Calculated properties

Within r2SCAN+rVV10, the reaction O-H* + O-Zr(NMe2)3* → (O)2Zr(NMe2)2* + HNMe2 (later ligand exchange; following O-H* + Zr(NMe2)4 → O-Zr(NMe2)3* + HNMe2; the grafted Zr is bonded to one O and one OH of the surface) on hydroxylated α-cristobalite SiO2(101) (single silanols, 4.9 OH/nm²) (1.63 nm² surface cell) (remark: the starting surface has a lower form; charges from the smooth valence density) is found to have a Bader charge of the reacting O atom at the transition state of -1.51 e, a Bader charge of the reacting H atom at the transition state of 0.59 e, a Bader charge of the reacting Zr atom at the transition state of 2.45 e and a Bader charge of the reacting N atom at the transition state of -1.27 e.